[r2SCAN meta-GGA] amorphous In-Ga-Zn oxide (In:Ga:Zn = 2:3:1), O atom (bonded to 4 In; 3.95 Å from the defect) at interstitial H (charge -1; as a hydroxyl; nearest metals Ga at 2.3 Å, Zn at 2.5 Å, In at 2.6 Å, Ga at 3.1 Å and In at 3.1 Å) (remark: not checked against measurements; a learned potential made the glass; metals trap two of the electrons, and in HSE06 such forms are almost never as stable as charge +1; includes a lasting rearrangement of the glass; without the cell's charged background, about 0.2 eV higher per unit of positive charge; with the core hole its sign may differ): initial-state O 1s binding-energy shift (relative to its element's mean in the defect-free film) = 0.13 eV, initial-state O 1s binding-energy shift (relative to the same atom without the defect) = -0.09 eV
[r2SCAN meta-GGA] amorphous InGaZnO4 quenched at 270 K/ps, O atom (of a hydroxyl; neighbours Ga at 1.85 Å (which has 4 O), Zn at 2.00 Å (4 O); H at 0.974 Å; 0.97 Å from the defect) at interstitial H (charge +1; as a hydroxyl; nearest metals Ga at 2.4 Å, Zn at 2.5 Å, Ga at 3.2 Å, Ga at 3.3 Å and In at 3.4 Å) (remark: not checked against measurements; a learned potential made the glass; without the cell's charged background, about 0.2 eV higher per unit of positive charge; with the core hole its sign may differ): initial-state O 1s binding-energy shift (relative to its element's mean in the defect-free film) = 1.13 eV, initial-state O 1s binding-energy shift (relative to the same atom without the defect) = 1.57 eV
[r2SCAN meta-GGA] amorphous In-Ga mixed oxide with a molar In-to-Ga ratio of 1:5, O atom (bonded to 1 In and 2 Ga; 3.69 Å from the defect) at an O vacancy holding one H (charge -1; as H on metal; the missing O was bonded to 1 In and 2 Ga; nearest metals Ga at 1.8 Å, In at 2.1 Å, Ga at 2.1 Å, Ga at 3.4 Å and Ga at 3.6 Å) (remark: not checked against measurements; a learned potential made the glass; metals trap two of the electrons, and in HSE06 such forms are almost never as stable as charge +1; without the cell's charged background, about 0.2 eV higher per unit of positive charge; with the core hole its sign may differ): initial-state O 1s binding-energy shift (relative to its element's mean in the defect-free film) = -0.49 eV, initial-state O 1s binding-energy shift (relative to the same atom without the defect) = -0.03 eV
[r2SCAN meta-GGA] amorphous In-Ga-Zn-O (In:Ga:Zn = 1:1:4), O atom (neighbours Zn at 1.92 Å (which has 4 O), Zn at 2.04 Å (4 O), Ga at 2.08 Å (4 O), In at 2.12 Å (5 O); 2.49 Å from the defect) at an O vacancy (charge 0; the missing O was bonded to 2 Ga and 2 Zn; nearest metals Ga at 1.5 Å, Ga at 1.6 Å, Zn at 2.5 Å, Zn at 2.8 Å and Zn at 3.3 Å) (remark: not checked against measurements; a learned potential made the glass; includes a lasting rearrangement of the glass; with the core hole its sign may differ): initial-state O 1s binding-energy shift (relative to its element's mean in the defect-free film) = 0.28 eV, initial-state O 1s binding-energy shift (relative to the same atom without the defect) = 0.35 eV
[r2SCAN meta-GGA] amorphous In-Ga-Zn-O (In:Ga:Zn = 2:1:3), O atom (bonded to 1 Ga and 3 Zn; 2.77 Å from the defect) at interstitial H (charge -1; as H on metal; nearest metals In at 1.8 Å, Ga at 1.9 Å, Zn at 2.5 Å, Zn at 3.2 Å and In at 3.3 Å) (remark: not checked against measurements; a learned potential made the glass; usually not the lowest form at this charge; includes a lasting rearrangement of the glass; without the cell's charged background, about 0.2 eV higher per unit of positive charge; with the core hole its sign may differ): initial-state O 1s binding-energy shift (relative to its element's mean in the defect-free film) = -0.21 eV, initial-state O 1s binding-energy shift (relative to the same atom without the defect) = -0.08 eV
[r2SCAN meta-GGA] amorphous In-Zn mixed oxide with a molar In-to-Zn ratio of 1:2, O atom (bonded to 2 In and 2 Zn; 3.23 Å from the defect) at interstitial H (charge -1; as H on metal; nearest metals Zn at 1.6 Å, In at 2.2 Å, Zn at 2.4 Å, In at 3.1 Å and Zn at 3.1 Å) (remark: not checked against measurements; a learned potential made the glass; usually not the lowest form at this charge; without the cell's charged background, about 0.2 eV higher per unit of positive charge; with the core hole its sign may differ): initial-state O 1s binding-energy shift (relative to its element's mean in the defect-free film) = 0.10 eV, initial-state O 1s binding-energy shift (relative to the same atom without the defect) = 0.05 eV
[r2SCAN meta-GGA] amorphous In-Ga-Zn oxide (In:Ga:Zn = 1:3:6), O atom (bonded to 1 In, 1 Ga and 2 Zn; 2.95 Å from the defect) at an O vacancy holding two H (charge +2; as one H on metal and a hydroxyl; the missing O was bonded to 1 Ga and 3 Zn; nearest metals Ga at 1.6 Å, Zn at 2.1 Å, Zn at 2.1 Å, Zn at 2.6 Å and In at 3.4 Å) (remark: not checked against measurements; a learned potential made the glass; without the cell's charged background, about 0.2 eV higher per unit of positive charge; with the core hole its sign may differ): initial-state O 1s binding-energy shift (relative to its element's mean in the defect-free film) = -0.11 eV, initial-state O 1s binding-energy shift (relative to the same atom without the defect) = -0.10 eV
[r2SCAN meta-GGA] amorphous In-Ga-Zn oxide (In:Ga:Zn = 3:1:1), O atom (bonded to 3 In and 1 Ga; 3.56 Å from the defect) at interstitial H (charge +1; as a hydroxyl; nearest metals Ga at 2.4 Å, In at 2.6 Å, Ga at 2.6 Å, In at 2.9 Å and In at 2.9 Å) (remark: not checked against measurements; a learned potential made the glass; without the cell's charged background, about 0.2 eV higher per unit of positive charge; with the core hole its sign may differ): initial-state O 1s binding-energy shift (relative to its element's mean in the defect-free film) = -0.14 eV, initial-state O 1s binding-energy shift (relative to the same atom without the defect) = 0.12 eV
[r2SCAN meta-GGA] amorphous In-Ga-Zn-O (In:Ga:Zn = 10:1:1), O atom (bonded to 3 In; 3.04 Å from the defect) at an O vacancy (charge +2; the missing O was bonded to 4 In; nearest metals In at 2.3 Å, In at 2.5 Å, In at 2.5 Å, In at 3.1 Å and In at 3.6 Å) (remark: not checked against measurements; a learned potential made the glass; without the cell's charged background, about 0.2 eV higher per unit of positive charge; with the core hole its sign may differ): initial-state O 1s binding-energy shift (relative to its element's mean in the defect-free film) = 0.38 eV, initial-state O 1s binding-energy shift (relative to the same atom without the defect) = 0.54 eV
[r2SCAN meta-GGA] amorphous Ga-Zn mixed oxide with a molar Ga-to-Zn ratio of 5:1, O atom (bonded to 3 Ga and 1 Zn; to 2 Ga and 2 Zn without the defect; 3.39 Å from the defect) at interstitial H (charge +1; as a hydroxyl; nearest metals Ga at 2.4 Å, Ga at 2.4 Å, Ga at 2.5 Å, Ga at 2.9 Å and Zn at 3.1 Å) (remark: not checked against measurements; a learned potential made the glass; without the cell's charged background, about 0.2 eV higher per unit of positive charge; with the core hole its sign may differ): initial-state O 1s binding-energy shift (relative to its element's mean in the defect-free film) = 0.45 eV, initial-state O 1s binding-energy shift (relative to the same atom without the defect) = 0.91 eV
[r2SCAN meta-GGA] amorphous In-Ga mixed oxide with a molar In-to-Ga ratio of 1:2, O atom (bonded to 3 In and 1 Ga; 3.20 Å from the defect) at interstitial H (charge +1; as a hydroxyl; nearest metals In at 2.5 Å, In at 2.5 Å, In at 2.7 Å, Ga at 2.7 Å and Ga at 2.7 Å) (remark: not checked against measurements; a learned potential made the glass; without the cell's charged background, about 0.2 eV higher per unit of positive charge; with the core hole its sign may differ): initial-state O 1s binding-energy shift (relative to its element's mean in the defect-free film) = -0.07 eV, initial-state O 1s binding-energy shift (relative to the same atom without the defect) = 0.15 eV
[r2SCAN meta-GGA] amorphous In-Ga mixed oxide with a molar In-to-Ga ratio of 3:1, O atom (neighbours Ga at 1.87 Å (which has 4 O), In at 2.19 Å (6 O), In at 2.33 Å (6 O), In at 2.46 Å (7 O)), defect-free, melt-quenched sample 7 (remark: not checked against measurements; a learned potential made the glass): initial-state O 1s binding-energy shift (relative to its element's mean in the defect-free film) = 0.10 eV
[r2SCAN meta-GGA] amorphous In-Ga-Zn-O (In:Ga:Zn = 3:2:1), O atom (bonded to 1 In and 2 Ga; 2.71 Å from the defect) at an O vacancy (charge +2; the missing O was bonded to 1 In, 1 Ga and 1 Zn; nearest metals Ga at 2.1 Å, Zn at 2.1 Å, In at 2.2 Å, Ga at 3.1 Å and Ga at 3.3 Å) (remark: not checked against measurements; a learned potential made the glass; without the cell's charged background, about 0.2 eV higher per unit of positive charge; with the core hole its sign may differ): initial-state O 1s binding-energy shift (relative to its element's mean in the defect-free film) = 0.58 eV, initial-state O 1s binding-energy shift (relative to the same atom without the defect) = 0.38 eV
[r2SCAN meta-GGA] amorphous In-Ga mixed oxide with a molar In-to-Ga ratio of 1:1, O atom (bonded to 2 In and 2 Ga; 3.01 Å from the defect) at an O vacancy (charge +2; the missing O was bonded to 2 In and 1 Ga; nearest metals In at 1.9 Å, In at 2.3 Å, Ga at 2.6 Å, Ga at 3.1 Å and In at 3.2 Å) (remark: not checked against measurements; a learned potential made the glass; without the cell's charged background, about 0.2 eV higher per unit of positive charge; with the core hole its sign may differ): initial-state O 1s binding-energy shift (relative to its element's mean in the defect-free film) = 0.06 eV, initial-state O 1s binding-energy shift (relative to the same atom without the defect) = 0.15 eV
[r2SCAN meta-GGA] amorphous In-Ga mixed oxide with a molar In-to-Ga ratio of 2:1, O atom (bonded to 2 In and 1 Ga; 3.57 Å from the defect) at an O vacancy (charge +2; the missing O was bonded to 4 In; nearest metals In at 2.2 Å, In at 2.4 Å, In at 2.6 Å, In at 2.7 Å and In at 3.5 Å) (remark: not checked against measurements; a learned potential made the glass; without the cell's charged background, about 0.2 eV higher per unit of positive charge; with the core hole its sign may differ): initial-state O 1s binding-energy shift (relative to its element's mean in the defect-free film) = -0.39 eV, initial-state O 1s binding-energy shift (relative to the same atom without the defect) = -0.13 eV
[r2SCAN meta-GGA] amorphous In-Ga-Zn oxide (In:Ga:Zn = 5:1:6), O atom (bonded to 1 In and 2 Zn; to 2 In and 2 Zn without the defect; 3.43 Å from the defect) at an O vacancy with one H 2.6 Å away (charge -1; as H on metal; the missing O was bonded to 2 In and 2 Zn; the metals nearest to the vacant site are In at 1.6 Å, In at 1.9 Å, Zn at 2.6 Å, Zn at 2.7 Å and Zn at 2.9 Å) (remark: not checked against measurements; a learned potential made the glass; it may ionize in a larger cell; metals trap two of the electrons, and in HSE06 such forms are almost never as stable as charge +1; without the cell's charged background, about 0.2 eV higher per unit of positive charge; with the core hole its sign may differ): initial-state O 1s binding-energy shift (relative to its element's mean in the defect-free film) = -0.55 eV, initial-state O 1s binding-energy shift (relative to the same atom without the defect) = -0.57 eV
[r2SCAN meta-GGA] amorphous Ga-Zn mixed oxide with a molar Ga-to-Zn ratio of 1:2, O atom (bonded to 2 Ga and 1 Zn; to 2 Ga and 2 Zn without the defect; 3.25 Å from the defect) at an O vacancy (charge +2; the missing O was bonded to 1 Ga and 2 Zn; nearest metals Zn at 1.9 Å, Ga at 2.2 Å, Zn at 2.6 Å, Ga at 3.2 Å and Ga at 3.9 Å) (remark: not checked against measurements; a learned potential made the glass; includes a lasting rearrangement of the glass; without the cell's charged background, about 0.2 eV higher per unit of positive charge; with the core hole its sign may differ): initial-state O 1s binding-energy shift (relative to its element's mean in the defect-free film) = -0.18 eV, initial-state O 1s binding-energy shift (relative to the same atom without the defect) = 0.09 eV
[r2SCAN meta-GGA] amorphous In-Ga-Zn-O (In:Ga:Zn = 1:4:1), O atom (bonded to 1 In and 2 Ga; 2.40 Å from the defect) at interstitial H (charge -1; as H on metal; nearest metals In at 1.7 Å, Ga at 2.6 Å, In at 2.7 Å, Ga at 2.8 Å and Zn at 2.8 Å) (remark: not checked against measurements; a learned potential made the glass; usually not the lowest form at this charge; without the cell's charged background, about 0.2 eV higher per unit of positive charge; with the core hole its sign may differ): initial-state O 1s binding-energy shift (relative to its element's mean in the defect-free film) = 0.02 eV, initial-state O 1s binding-energy shift (relative to the same atom without the defect) = -0.18 eV
[r2SCAN meta-GGA] amorphous In-Ga-Zn-O (In:Ga:Zn = 1:2:1), O atom (bonded to 1 In and 2 Zn; 2.15 Å from the defect) at interstitial H (charge +1; as a hydroxyl; nearest metals Ga at 2.5 Å, In at 2.7 Å, In at 3.0 Å, Zn at 3.0 Å and Ga at 3.1 Å) (remark: not checked against measurements; a learned potential made the glass; without the cell's charged background, about 0.2 eV higher per unit of positive charge; with the core hole its sign may differ): initial-state O 1s binding-energy shift (relative to its element's mean in the defect-free film) = 0.03 eV, initial-state O 1s binding-energy shift (relative to the same atom without the defect) = 0.30 eV
[r2SCAN meta-GGA] amorphous Ga-Zn oxide (Ga:Zn = 1:5), O atom (bonded to 1 Ga and 3 Zn; 3.64 Å from the defect) at interstitial H (charge -1; as H on metal; nearest metals Zn at 1.6 Å, Zn at 1.6 Å, Zn at 2.8 Å, Zn at 2.9 Å and Zn at 3.2 Å) (remark: not checked against measurements; a learned potential made the glass; usually not the lowest form at this charge; includes a lasting rearrangement of the glass; without the cell's charged background, about 0.2 eV higher per unit of positive charge; with the core hole its sign may differ): initial-state O 1s binding-energy shift (relative to its element's mean in the defect-free film) = 0.54 eV, initial-state O 1s binding-energy shift (relative to the same atom without the defect) = 0.01 eV
[r2SCAN meta-GGA] amorphous In-Zn mixed oxide with a molar In-to-Zn ratio of 2:1, O atom (bonded to 3 In and 1 Zn; 2.80 Å from the defect) at an O vacancy (charge +2; the missing O was bonded to 3 In; nearest metals In at 2.3 Å, In at 2.3 Å, In at 2.4 Å, Zn at 3.1 Å and In at 3.6 Å) (remark: not checked against measurements; a learned potential made the glass; without the cell's charged background, about 0.2 eV higher per unit of positive charge; with the core hole its sign may differ): initial-state O 1s binding-energy shift (relative to its element's mean in the defect-free film) = 0.90 eV, initial-state O 1s binding-energy shift (relative to the same atom without the defect) = 0.46 eV
[r2SCAN meta-GGA] amorphous Ga-Zn oxide (Ga:Zn = 2:1), O atom (bonded to 3 Ga; 1.65 Å from the defect) at interstitial H (charge -1; as a hydroxyl; nearest metals Ga at 2.2 Å, Ga at 2.2 Å, Zn at 2.4 Å, Ga at 2.9 Å and Ga at 3.1 Å) (remark: not checked against measurements; a learned potential made the glass; metals trap two of the electrons; without the cell's charged background, about 0.2 eV higher per unit of positive charge; with the core hole its sign may differ): initial-state O 1s binding-energy shift (relative to its element's mean in the defect-free film) = 0.21 eV, initial-state O 1s binding-energy shift (relative to the same atom without the defect) = -0.20 eV
[r2SCAN meta-GGA] amorphous In-Ga-Zn oxide (In:Ga:Zn = 5:1:3), O atom (bonded to 2 In and 2 Zn; 3.05 Å from the defect) at an O vacancy holding two H (charge +2; as one H on metal and a hydroxyl; the missing O was bonded to 2 In, 1 Ga and 1 Zn; nearest metals In at 2.2 Å, Zn at 2.2 Å, In at 2.3 Å, Ga at 2.3 Å and In at 3.4 Å) (remark: not checked against measurements; a learned potential made the glass; without the cell's charged background, about 0.2 eV higher per unit of positive charge; with the core hole its sign may differ): initial-state O 1s binding-energy shift (relative to its element's mean in the defect-free film) = 0.06 eV, initial-state O 1s binding-energy shift (relative to the same atom without the defect) = -0.01 eV
[r2SCAN meta-GGA] amorphous In-Zn mixed oxide with a molar In-to-Zn ratio of 5:1, O atom (bonded to 3 In and 1 Zn; 2.42 Å from the defect) at an O vacancy holding two H (charge +2; as one H on metal and a hydroxyl; the missing O was bonded to 3 In; nearest metals In at 1.9 Å, In at 2.2 Å, In at 2.7 Å, In at 3.1 Å and In at 3.3 Å) (remark: not checked against measurements; a learned potential made the glass; without the cell's charged background, about 0.2 eV higher per unit of positive charge; with the core hole its sign may differ): initial-state O 1s binding-energy shift (relative to its element's mean in the defect-free film) = 0.44 eV, initial-state O 1s binding-energy shift (relative to the same atom without the defect) = -0.01 eV
[r2SCAN meta-GGA] amorphous In-Ga-Zn-O (In:Ga:Zn = 1:1:2), O atom (bonded to 1 In, 1 Ga and 2 Zn; 2.49 Å from the defect) at interstitial H (charge -1; as H on metal; nearest metals Ga at 1.7 Å, Zn at 1.8 Å, Zn at 2.3 Å, Ga at 2.4 Å and Ga at 3.5 Å) (remark: not checked against measurements; a learned potential made the glass; usually not the lowest form at this charge; without the cell's charged background, about 0.2 eV higher per unit of positive charge; with the core hole its sign may differ): initial-state O 1s binding-energy shift (relative to its element's mean in the defect-free film) = 0.06 eV, initial-state O 1s binding-energy shift (relative to the same atom without the defect) = -0.38 eV
[r2SCAN meta-GGA] amorphous Ga-Zn mixed oxide with a molar Ga-to-Zn ratio of 1:1, O atom (bonded to 1 Ga and 2 Zn; to 1 Ga and 3 Zn without the defect; 1.78 Å from the defect) at interstitial H (charge -1; as a hydroxyl; nearest metals Zn at 2.4 Å, Ga at 2.5 Å, Ga at 2.6 Å, Zn at 2.6 Å and Ga at 2.9 Å) (remark: not checked against measurements; a learned potential made the glass; metals trap two of the electrons; without the cell's charged background, about 0.2 eV higher per unit of positive charge; with the core hole its sign may differ): initial-state O 1s binding-energy shift (relative to its element's mean in the defect-free film) = -0.20 eV, initial-state O 1s binding-energy shift (relative to the same atom without the defect) = -0.21 eV
[r2SCAN meta-GGA] amorphous In-Ga-Zn-O (In:Ga:Zn = 3:1:2), O atom (bonded to 4 In; 3.12 Å from the defect) at an O vacancy holding two H (charge 0; as two H on metals; the missing O was bonded to 4 In; nearest metals In at 2.1 Å, In at 2.2 Å, In at 2.5 Å, In at 2.5 Å and Ga at 3.6 Å) (remark: not checked against measurements; a learned potential made the glass; with the core hole its sign may differ): initial-state O 1s binding-energy shift (relative to its element's mean in the defect-free film) = 0.34 eV, initial-state O 1s binding-energy shift (relative to the same atom without the defect) = -0.06 eV
[r2SCAN meta-GGA] amorphous-phase In2O3, O atom (bonded to 3 In; 3.45 Å from the defect) at an O vacancy (charge +2; the missing O was bonded to 4 In; nearest metals In at 2.1 Å, In at 2.1 Å, In at 2.6 Å, In at 3.0 Å and In at 3.5 Å) (remark: not checked against measurements; a learned potential made the glass; without the cell's charged background, about 0.2 eV higher per unit of positive charge; with the core hole its sign may differ): initial-state O 1s binding-energy shift (relative to its element's mean in the defect-free film) = 0.03 eV, initial-state O 1s binding-energy shift (relative to the same atom without the defect) = 0.21 eV
[r2SCAN meta-GGA] amorphous In-Zn mixed oxide with a molar In-to-Zn ratio of 1:3, O atom (bonded to 1 In and 2 Zn; to 2 In and 2 Zn without the defect; 1.84 Å from the defect) at interstitial H (charge +1; as a hydroxyl; nearest metals Zn at 2.4 Å, Zn at 2.4 Å, Zn at 2.6 Å, Zn at 2.6 Å and In at 2.6 Å) (remark: not checked against measurements; a learned potential made the glass; without the cell's charged background, about 0.2 eV higher per unit of positive charge; with the core hole its sign may differ): initial-state O 1s binding-energy shift (relative to its element's mean in the defect-free film) = 0.22 eV, initial-state O 1s binding-energy shift (relative to the same atom without the defect) = 0.05 eV
[r2SCAN meta-GGA] amorphous In-Ga-Zn-O (In:Ga:Zn = 4:1:1), O atom (bonded to 4 In; 3.80 Å from the defect) at interstitial H (charge -1; as H on metal; nearest metals Zn at 1.7 Å, In at 1.8 Å, Ga at 2.8 Å, In at 3.3 Å and In at 3.4 Å) (remark: not checked against measurements; a learned potential made the glass; usually not the lowest form at this charge; without the cell's charged background, about 0.2 eV higher per unit of positive charge; with the core hole its sign may differ): initial-state O 1s binding-energy shift (relative to its element's mean in the defect-free film) = -0.19 eV, initial-state O 1s binding-energy shift (relative to the same atom without the defect) = 0.19 eV
[r2SCAN meta-GGA] amorphous In-Ga-Zn-O (In:Ga:Zn = 2:1:1), O atom (bonded to 1 In, 1 Ga and 2 Zn; to 1 In, 1 Ga and 1 Zn without the defect; 3.44 Å from the defect) at interstitial H (charge -1; as a hydroxyl; nearest metals Ga at 2.4 Å, In at 2.5 Å, Ga at 2.7 Å, Zn at 2.7 Å and In at 2.7 Å) (remark: not checked against measurements; a learned potential made the glass; metals trap two of the electrons, and in HSE06 such forms are almost never as stable as charge +1; includes a lasting rearrangement of the glass; without the cell's charged background, about 0.2 eV higher per unit of positive charge; with the core hole its sign may differ): initial-state O 1s binding-energy shift (relative to its element's mean in the defect-free film) = -0.17 eV, initial-state O 1s binding-energy shift (relative to the same atom without the defect) = -0.10 eV